Crystal; Case; Functional; Remark; Zn 2p3/2 BE (vs. E_vac of the adsorbate-free surface, one-point calibration to experiment) [eV]
hydroxylated wurtzite ZnO(0001), with 5.6 bridging OH per nm²; "surface Zn atom (bonded to 4 O; 1.3 Å below the adsorbate-free surface's top heavy atom; one of 2 alike) beside the adsorbed product of the step O-ZnMe* + H2O → O-Zn(OH)* + CH4 (earlier: ZnMe2 binds at O-H and loses Me as CH4), coverage 0.92 per nm²"; HSE06 ΔSCF on r2SCAN+rVV10 geometries; "its lab check passed, but had no case like this; the slab has an unscreened polarization field; the slab's own field lowers the top's lines by roughly 0.2 eV against the substrate's; its calibration, in a metal, may not carry over; the product may have lower forms"; 1024.45